compound & symmetry & theory & result \\
\hline
hexagonal RbNi2In9 & P6/mmm & r2SCAN+rVV10 & net magnetization 0.00 Bohr magnetons per atom \\
orthorhombic YZrGa3 & Cmcm & r2SCAN & bulk modulus B 96 GPa \\